hydroxylated (-111) surface of monoclinic HfO2 with 2.3 terminal and 2.3 bridging OH groups per nm², surface Hf atom (bonded to 7 O, and to N of the adsorbate; 1.9 Å below the adsorbate-free surface's top heavy atom) beside reacted W(NtBu)2(NMe2)2 (turned into C12H31N4OW (with OH from the slab, on Hf and O)), surface concentration Γ = 0.57 nm⁻² by r²SCAN ΔSCF on r²SCAN+rVV10 geometries (remark: its lab check passed, but had no case like this; its calibration, in a metal, may not carry over; other products may be lower; less sure for a transition metal in a compound) => Hf 4f7/2 binding energy (referenced to the vacuum level of the adsorbate-free surface, calibrated to one measured line) 21.47 eV